{"formula": "amorphous oxide with a metal composition of In:Ga:Zn = 2:1:3", "case": "hydroxyl's O at interstitial H (charge +1)", "xc": "LAK with a full core hole on r2SCAN geometries", "remark": "such values missed their lab check; a learned potential made the glass; some sites include a lasting rearrangement of the glass", "1σ spread of the O K-edge absorption centroid over 29 sites [eV]": 0.26, "site-averaged O K-edge NEXAFS centroid for the 8 atoms with a first coordination shell of 2 In and 1 Zn (528–548 eV window, 1 eV broadening, calibrated to the experimental peak position of ZnO) [eV]": 539.18, "center of gravity of the O K-edge absorption from 528 to 548 eV (mean of the 3 sites coordinated to 3 In, 1 eV broadening, energy scale calibrated to the measured ZnO peak) [eV]": 539.23, "5-site mean of the normalised first moment M1/M0 of the O K-edge XAS for absorbers bonded to 1 In, 1 Ga and 1 Zn (528–548 eV integration window, 1 eV broadening, calibrated against the measured ZnO peak) [eV]": 539.42, "site-averaged O K-edge NEXAFS centroid for the 5 atoms with a first coordination shell of 1 In and 2 Zn (528–548 eV window, 1 eV broadening, calibrated to the experimental peak position of ZnO) [eV]": 539.52, "center of gravity of the O K-edge absorption from 528 to 548 eV (mean of the 5 sites coordinated to 3 Zn, 1 eV broadening, energy scale calibrated to the measured ZnO peak) [eV]": 539.53}